{"compound": "zircon-type ZrSiO₄", "system": "zirconium vacancy, overall spin moment 0 μB when the defect charge is 0, 1 μB when it is -1, metastable arrangement when it is -1", "method": "r2SCAN", "remark": "the spin is unsure; one charge is never the lowest (negative U)", "mass-weighted lattice relaxation ΔQ between the 0 and -1 charge states [amu^½ Å]": 4.44, "largest atomic displacement between the 0 and -1 charge states [Å]": 0.55}
{"compound": "CoSi₂", "space_group": "Fm3̄m, no. 225", "system": "cleavage fracture on a (111) plane decorated with F_Si substitutional defects, fluorite-type structure, 2.05 F per nm² (1 per 4 primitive surface cells), charge-neutral cell, cleaved between atomic planes 1.53 Å apart, Si-terminated on both sides", "method": "r2SCAN", "unrelaxed W_sep at large separation [J/m2]": 2.896}
{"compound": "aqueous cleavage of the Si-O bond of Si(OH)3-OB(OH)3⁻ (a cluster model of borosilicate glass) by OH⁻ with N(CH3)4⁺", "system": "associative route in 1 M pre-associated etchant with 3 extra explicit solvent waters", "method": "ωB97M-V/C-PCM//B3LYP-D4", "remark": "this method missed its lab check; the change with temperature is unreliable", "log10(k_Eyring/s⁻¹) per bond at 80 °C with 1 mol/L pre-associated etchant": 4.0}
{"compound": "C-site vacancy close to the SiO₂/4H-SiC interface, model 3 with SiO₂ on both polar faces", "system": "site bound to 4 Si in 4H-SiC, 1.2 Å from interface 1, where its (0001) silicon face meets SiO₂", "method": "TASK", "remark": "one site in one model; the defect moves or rebonds away from this site; the same calculation in HSE06 missed its lab check", "defect effective U parameter centered on charge state +1 [eV]": -0.63, "defect effective U parameter centered on charge state 0 [eV]": 1.88}
{"compound": "monoclinic ZrO2(010) between TiN(001) electrodes with 5.5 more O per nm²", "system": "O atom (bonded to 2 Zr at 1.98 to 2.39 Å and 1 Ti at 1.99 Å; 2.7 Å from the defect's centre; 2.1 Å into the monoclinic ZrO2(010) from the electrode's outer plane) at Cl on N's site (in the electrode's outer plane) in a stack", "method": "r²SCAN ΔSCF", "remark": "atoms' shifts narrowly missed their lab check; one small model of the interface", "XPS binding-energy shift of O 1s from the same atom's defect-free value [eV]": -0.23}
{"compound": "m-ZrO₂", "system": "fluorine–hafnium complex (F_O–Hf_Zr), charge 0, spin 1/2, on the O site with 3 Zr at a mean 2.09 Å, about C1 symmetry, nucleus: Zr with 7 O at 2.07 to 2.26 Å, 3.39 Å from the atom with the most spin", "method": "r²SCAN on HSE06 geometries", "N↑ − N↓ in the atom's Voronoi cell [electrons]": 0.040}
{"compound": "reaction SiH3N(CH3)2* → N(CH3)2* + SiH3* on Ni-terminated δ-Ni2Si(100) (axes b < a < c) precovered with 13.4 Si per nm²", "system": "slab cell with a surface area of 1.05 nm²", "method": "harmonic transition-state theory on optB88-vdW//rev-vdW-DF2", "remark": "the same calculation in rev-vdW-DF2 missed its lab check on clean surfaces' barriers; the surface itself rearranges; may be too fast, as any rise to the separated fragments isn't counted", "log10 k_fwd (s⁻¹) at 200 °C": 7.1, "log10 k_fwd (s⁻¹) at 300 °C": 8.0, "log10 k_fwd (s⁻¹) at 400 °C": 8.7, "log10 γ at 300 °C, γ = reaction probability per gas-surface collision": -2.4}
{"compound": "amorphous ternary oxide containing indium and gallium in a mole ratio of 2 to 1", "system": "O atom (bonded to 2 In and 1 Ga; 2.45 Å from the defect) at an O vacancy holding one H (charge +1; as H on metal; the missing O was bonded to 2 In and 2 Ga; nearest metals Ga at 2.0 Å, In at 2.0 Å, In at 2.2 Å, Ga at 2.5 Å and Ga at 3.7 Å)", "method": "HSE06 on r²SCAN geometries", "remark": "such values missed their lab check; a learned potential made the glass", "¹⁷O quadrupolar coupling constant C_Q [MHz]": 4.78}
{"compound": "a single Zr adatom at an A step (with a square microfacet) of Al(111)", "method": "RPBE", "remark": "the adatom is metastable, as it's lower once it enters or rearranges the surface", "E_step − E_terrace (adatom at the lower step edge) [eV]": -1.110}
{"compound": "amorphous ternary oxide containing gallium and zinc in a mole ratio of 2 to 1", "system": "Zn atom (bonded to 4 O; 3.38 Å from the defect) at an O vacancy with two H 3.4 and 5.8 Å away (charge +2; as one H on metal and a hydroxyl; the missing O was bonded to 2 Ga and 1 Zn; the metals nearest to the vacant site are Ga at 1.7 Å, Ga at 2.0 Å, Zn at 2.2 Å, Ga at 3.3 Å and Zn at 3.4 Å)", "method": "HSE06 on r²SCAN geometries", "remark": "such values missed their lab check; a learned potential made the glass; includes a lasting rearrangement of the glass", "electric quadrupole interaction constant C_Q(⁶⁷Zn) [MHz]": 15.2}
{"compound": "α-quartz GeO₂", "space_group": "P3₁21, no. 152", "system": "fluorine–vacancy complex (F_O–V_O), charge -1, atom: O with 2 Ge at 1.73 to 1.82 Å, 2.8 Å from the defect", "method": "r2SCAN", "remark": "the vacancy's electrons may be shared out unevenly", "net Bader charge on O in the ground state [e]": -1.27, "O Bader charge variation ΔQ with respect to the perfect lattice [e]": -0.01}
{"compound": "4H-SiC", "space_group": "P63mc", "system": "Mg on Si's site next to Ti on Si's site, 4H polytype, charge 0, C1 symmetry, local vibrational mode: the 3rd highest of 4, mostly of atoms other than the defect's Mg, in a phonon gap", "method": "r2SCAN", "remark": "the ground state's spin is unsure", "fraction of the mode's kinetic energy on a C atom 2.12 Å from the defect's Mg atom (largest fraction among 3 such atoms)": 0.40, "fraction of the mode's kinetic energy on a C atom 2.12 Å from the defect's Mg atom (2nd largest fraction among 3 such atoms)": 0.12, "mode kinetic energy fraction on the larger contributor of 2 nearby Si atoms": 0.07, "mode kinetic energy fraction on the defect Mg": 0.04, "3rd largest fractional contribution to the mode kinetic energy among the 3 C neighbors 2.12 Å away from the Mg of the defect": 0.04, "fraction of the mode's kinetic energy on a nearby Si atom (smaller contribution of 2 such atoms)": 0.02}